Calculated properties

r2SCAN predicts that CrFe2Ni5 in I4/mmm, No. 139 (remark: doubtful: it relaxed to a cell whose proportions differ from the given one's by over 8%) has a magnetic moment of 1.66 μB per atom.